Simulation summary

tetragonal beryllium orthosilicate (I-42d, #122), temperature: 300, grain: 20 by Boltzmann equation in PET-MAD, on a structure that the potential relaxed and DFT didn't → mean lattice thermal conductivity in grains of 20 nm at 300 K by the Boltzmann equation in a learned potential 18.11 W/(m K)
triclinic LiPtO(AsO₄) (P-1, #2) by r2SCAN → density 6.70 g/cm³, energy above competing phases 64 meV/atom, cohesive energy 4.28 eV/atom
zinc-blende SnC (F-43m) by r2SCAN → theoretical Kane energy of the transition across the least direct gap 10.97 eV
triclinic Ba₄Ca₂NdAgHf₈O₂₄ (P1, #1) by r2SCAN → volume 14 Å³/atom